Calculated properties

Calculations on the polar dissociation of an isolated BHI2 molecule to BI2⁺ and H⁻ by electron impact with ωB97M-V//ωB97X-D3(BJ) (remark: not checked against measurements) yield a minimum energy thermochemically required for the reaction at 0 K of 10.36 eV.